Computed values

| crystal | space group | system | method | remark | result |
|---|---|---|---|---|---|
| GaS (gallium(II) sulfide) | R-3m | vanadium at the S position, doped with 25% vanadium | HSE06+D3(BJ) | doubtful: the moment doesn't fit the electron count, so bands are partly filled on this k-mesh | calculated E_LUMO − E_HOMO 0.000 eV; net spin magnetic moment per cell 1.16 μ_B; largest local spin magnetic moment μ_spin 1.737 μ_B |
| La5Rh2Bi | Fmmm | neutral native Bi interstitial (Bi_i), 32-atom simulation cell | hybrid DFT (HSE06) | - | calculated E_LUMO − E_HOMO 0.000 eV |
| Mg8PSe7 | Imma | middle impurity pair | revPBE0 | - | calculated E_LUMO − E_HOMO 2.266 eV; net spin magnetic moment per cell 2 μ_B; largest local spin magnetic moment μ_spin 0.498 μ_B |
| Si2CN4 | Pc | Fe at the Si position (FeSi), on 1 of 8 sublattice sites | DFT-LDA | - | calculated E_LUMO − E_HOMO 0.000 eV |
| Zr2IBr5 | Amm2 | Te substituting for I, 1 in 4 | DFT-LDA | - | calculated E_LUMO − E_HOMO 0.000 eV |
| NaSr3RuO6 | R-3c | neutral Cu interstitial (Cu_i), 44-atom simulation cell | CAM-B3LYP | not the ground state | calculated E_LUMO − E_HOMO 3.494 eV; net spin magnetic moment per cell 11 μ_B; largest local spin magnetic moment μ_spin 1.889 μ_B |
| Y8CGe3Te4 | R-3m | neutral Te vacancy (site 1 of 2), 32-atom cell | DFT (r2SCAN) | - | calculated E_LUMO − E_HOMO 0.000 eV |
| SrAgP | P63/mmc | Sb substituting for P, 1 in 8 | DFT (PBEsol) | - | calculated E_LUMO − E_HOMO 0.137 eV |
| epsilon-indium monoselenide | - | Sn at the Se position (SnSe) (site 1 of 2), on 1 of 16 sublattice sites | HSE06+D3(BJ) | - | calculated E_LUMO − E_HOMO 0.000 eV |
| ferroelectric orthorhombic hafnium oxide | - | W at the Hf position (WHf), on 1 of 8 sublattice sites | hybrid DFT (HSE06) | - | calculated E_LUMO − E_HOMO 2.776 eV; net spin magnetic moment per cell 2 μ_B; largest local spin magnetic moment μ_spin 1.568 μ_B |
| SiSSe | C2/m | As at the S position (AsS), doped with 25% arsenic | r2SCAN+D3(BJ) | - | calculated E_LUMO − E_HOMO 0.930 eV |
| inverse perovskite Ti3InN | - | Zr at the Ti position (ZrTi), doped with 4.17% zirconium | hybrid DFT (HSE06) | - | calculated E_LUMO − E_HOMO 0.000 eV |